compound	space group	system	theory	remark	result
TiO2(101) (anatase, clean surface)	-	Mo atom (bonded to O and 4 Cl, and to O of the surface) of intact adsorbed MoOCl4, surface coverage 0.86 nm⁻²	r2SCAN on r2SCAN+rVV10 geometries	partly dissociated, with a bond stretched by over 18%; at best metastable, as a reacted form is lower; less sure, as electrons probably drifted into a level that the hole pulls down	Bader charge of Mo (with the core hole, counting its charge) 2.12 e; adsorbate's gain of Bader electrons with the core hole (which overstates the charge transfer) 0.48
uncovered (110) face of molybdenum	-	surface Mo atom (bonded to 10 Mo, and to 2 C and O of the adsorbate; 0.1 Å above the adsorbate-free surface's top heavy atom) beside intact adsorbed Ru(acac)3, surface coverage 0.65 nm⁻²	r2SCAN on r2SCAN+rVV10 geometries	partly dissociated, with a bond stretched by over 18%; at best metastable, as a reacted form is lower	Bader charge of Mo (ground state) 0.36 e; Bader charge of Mo (with the core hole, counting its charge) -0.09 e
clean (001) face of HfO2 in the monoclinic phase	-	Mo atom (bonded to 6 F, and to O of the surface) of intact adsorbed MoF6, surface coverage 0.95 nm⁻²	r2SCAN on r2SCAN+rVV10 geometries	the surface is metastable, as it has a lower form; partly dissociated, with a bond stretched by over 18%; at best metastable, as a reacted form is lower; a bond of the surface opens; less sure, as electrons probably drifted into a level that the hole pulls down	Bader charge of Mo (with the core hole, counting its charge) 2.72 e; adsorbate's gain of Bader electrons with the core hole (which overstates the charge transfer) 0.75
Ti3SiC2	No. 194	molybdenum diffusion via vacancies, Si-site substitutional–vacancy pair, vacancy also on the Si site	r2SCAN meta-GGA	-	Bader charge of Mo (at the transition state) -0.87 e; magnetic moment of Mo (at the transition state) 0 μB; relaxation volume (at the transition state) 2.4 Å³; shortest Mo-Ti distance (at the transition state) 2.40 Å; shortest Mo-Si distance (at the transition state) 2.56 Å
2H-MoS2	P63/mmc	Cl on S's site next to Se on S's site, 2H polytype, at the measured lattice, charge +1, atom: Mo with 4 S at 2.39 to 2.40 Å, 1 Cl at 2.46 Å and 1 Se at 2.52 Å, 2.5 Å from the defect	r2SCAN meta-GGA	-	Bader charge of Mo (ground state) 1.20 e; change in the Bader charge of Mo (from the perfect crystal) -0.04 e
added Mo atom in a-La2Si2O7	-	total charge +4, sample mean over the set of cells	r2SCAN meta-GGA	a learned potential made the glass	Bader charge of Mo (at the start of migration) 2.20 e; net spin moment (at the start of migration) 2 μB; distance from Mo to its nearest atom (at the start of migration) 1.79 Å; strain energy of the glass (at the start of migration) 10.77 eV
uncovered (111) face of gold	-	Mo atom (in ClMoO2; bonded to 2 O and Cl, and to 3 Au of the surface) of the adsorbed product of the step MoO2Cl2 → MoO2Cl* + Cl*, surface coverage 0.86 nm⁻²	r2SCAN on r2SCAN+rVV10 geometries	the real surface's full reconstruction is left out; the product may have lower forms	Bader charge of Mo (ground state) 2.19 e; Bader charge of Mo (with the core hole, counting its charge) 1.74 e; adsorbate's gain of Bader electrons with the core hole (which overstates the charge transfer) 1.15
extra Mo atom in borophosphosilicate glass at a 3:2:14 ratio of B to P to Si	-	total charge 0, sample mean over the set of cells	r2SCAN meta-GGA	the glass is a bond-switching model	Bader charge of Mo (at the start of migration) 2.09 e; net spin moment (at the start of migration) 0.0 μB; distance from Mo to its nearest atom (at the start of migration) 1.67 Å; strain energy of the glass (at the start of migration) 14.21 eV
added Mo atom in a-MgAl2O4	-	q = +1, ensemble mean over amorphous models, lowest-energy site in each	r2SCAN meta-GGA	a learned potential made the glass	Bader charge of Mo 0.74 e; net spin moment 4 μB
hydroxylated β-Ga2O3(010), with 5.8 terminal OH and 5.8 bridging OH per nm²	-	Mo atom (bonded to 6 F, and to O of the surface) of intact adsorbed MoF6, coverage 0.73 per nm²	r2SCAN on r2SCAN+rVV10 geometries	at best metastable, as a reacted form is lower; a bond of the surface opens; less sure, as electrons probably drifted into a level that the hole pulls down	Bader charge of Mo (with the core hole, counting its charge) 2.75 e; adsorbate's gain of Bader electrons with the core hole (which overstates the charge transfer) 0.85
uncovered (0001) face of cobalt	-	Mo atom (in C5MoO5; bonded to 5 C, and to 3 Co of the surface) of the adsorbed product of the step Mo(CO)6 → Mo(CO)5* + CO*, surface coverage 1.19 nm⁻²	r2SCAN on r2SCAN+rVV10 geometries	the product may have lower forms	Bader charge of Mo (ground state) 1.23 e; Bader charge of Mo (with the core hole, counting its charge) 0.85 e; adsorbate's gain of Bader electrons with the core hole (which overstates the charge transfer) 1.02